Computed values

## Ca3CdO4 in Cmmm
SG4 results
volume: 13 Å³/atom

## CsTlO2 in R-3m
r²SCAN results
volume: 18 Å³/atom

## ordered In₀.₇₅Ga₀.₂₅S in R3m
MACE-MPA-0+D3(BJ) (machine-learned potential) results
volume: 26 Å³/atom

## Hf₃MoC₄ in Pm-3m
PET-OMAD-S (machine-learned potential) results
volume: 12 Å³/atom